Calculated properties

Q: What does PET-OMAD-S (machine-learned potential) give for the neutral Mg vacancy (10-fold site) in Ba₂Mg₆Ge₃ (No. 157) (vs. pure elements, 33 atoms/cell)?
A: The defect formation energy is 1.14 eV.